* α-cristobalite SiO2(101) surface with 4.9 single silanol groups per nm², band of the bend of OH bonded to Si (mixed with the Si-O stretch of OH bonded to Si; motion of the slab's own bonds; 3 modes per cell) at the reacting site after the step O-SiMe3* + HfCl4 → O-HfCl3* + SiMe3Cl (earlier: SiMe3(NMe2) binds at O-H and loses NMe2 as HNMe2), 1.6 nm² per periodic cell: rev-vdW-DF2 (remark: not checked against measurements; the product may have lower forms; less sure, as it couples to atoms that were held) IR intensity per cell with the field normal to the surface 150 km/mol